We ran ωB97X-D3(BJ) on an intermediate of the gas-phase ligand exchange Ni(CH2CHCH2)Cp + AlH(CH3)2 → NiHCp + Al(CH2CHCH2)(CH3)2 (singlet, with both the old and the new bonds) and found that its ΔS(298 K, 1 bar) relative to separated reactants is -186.8 J/(mol K), its length of the additional Ni-Al bond between the two reactants is 2.67 Å, its Mayer bond order for the additional inter-reactant Ni-Al bond is 0.25 and its Hirshfeld group charge Q of the atoms originating from the first reactant is 0.10 e.

When the InF₂···HF product complex formed by gas-phase abstraction from InF₃ by atomic hydrogen (doublet) is calculated with ωB97X-D3(BJ), the ΔS(298 K, 1 bar) relative to separated reactants is -77.6 J/(mol K), the length of the additional F-H bond between the two reactants is 1.50 Å, the Mayer bond order for the additional inter-reactant F-H bond is 0.17, the Hirshfeld group charge Q of the atoms originating from the first reactant is -0.16 e and the net unpaired spin population on the atoms from the first reactant is 1.00.

We ran ωB97X-D3(BJ) on the product complex for Si(OCH₃)₃(CH₂CH₂CH₃) + Si(O)(OSiH₃)₃ → Si(OCH₃)₃(CHCH₂CH₃) + Si(OH)(OSiH₃)₃ in the gas phase (doublet; second reactant: a molecular model of a non-bridging oxygen, which is an Si-O radical; surface modeled: silica) and found that its ΔS(298 K, 1 bar) relative to separated reactants is -218.2 J/(mol K), its Hirshfeld group charge Q of the atoms originating from the first reactant is 0.31 e and its net unpaired spin population on the atoms from the first reactant is 0.97.

We ran ωB97X-D3(BJ) on the reactant complex of the gas-phase ligand exchange WH2Cp2 + Al(CH3)2Cl → WHCp2Cl + AlH(CH3)2 (singlet) and found that its ΔS(298 K, 1 bar) relative to separated reactants is -187.6 J/(mol K), its length of the additional W-Al bond between the two reactants is 2.93 Å, its Mayer bond order for the additional inter-reactant W-Al bond is 0.38, its length of the additional H-Al bond between the two reactants is 2.19 Å, its Mayer bond order for the additional inter-reactant H-Al bond is 0.12 and its Hirshfeld group charge Q of the atoms originating from the first reactant is 0.43 e.

We ran ωB97X-D3(BJ) on the reactant complex of the gas-phase abstraction Co(tmeda)Cl2 + H → Co(CH3N(CH2)CH2CH2N(CH3)CH3)Cl2 + H2 (triplet; tmeda: tetramethylethylenediamine) and found that its ΔS(298 K, 1 bar) relative to separated reactants is -115.2 J/(mol K), its length of the additional Co-H bond between the two reactants is 1.45 Å, its Mayer bond order for the additional inter-reactant Co-H bond is 0.80, its Hirshfeld group charge Q of the atoms originating from the first reactant is 0.01 e and its net unpaired spin population on the atoms from the first reactant is 2.17.

We ran ωB97X-D3(BJ) on the prereactive complex in the gas-phase abstraction reaction of ZrCl₄ with SiCl₃ forming ZrCl₃ and SiCl₄ (doublet) and found that its ΔS(298 K, 1 bar) relative to separated reactants is -161.7 J/(mol K), its length of the additional Zr-Si bond between the two reactants is 3.08 Å, its Mayer bond order for the additional inter-reactant Zr-Si bond is 0.26, its Hirshfeld group charge Q of the atoms originating from the first reactant is -0.07 e and its net unpaired spin population on the atoms from the first reactant is 0.30.

We ran ωB97X-D3(BJ) on the reactant complex of the gas-phase ligand exchange TiCpCl3 + Al(CH3)3 → Ti(CH3)CpCl2 + Al(CH3)2Cl (singlet) and found that its ΔS(298 K, 1 bar) relative to separated reactants is -186.7 J/(mol K) and its Hirshfeld group charge Q of the atoms originating from the first reactant is 0.24 e.

When the reactant complex of the gas-phase oxygen transfer CuCl + N2O → CuOCl + N2 (singlet) is calculated with ωB97X-D3(BJ), the ΔS(298 K, 1 bar) relative to separated reactants is -138.7 J/(mol K), the length of the additional Cu-N bond between the two reactants is 1.88 Å, the Mayer bond order for the additional inter-reactant Cu-N bond is 0.34 and the Hirshfeld group charge Q of the atoms originating from the first reactant is -0.11 e.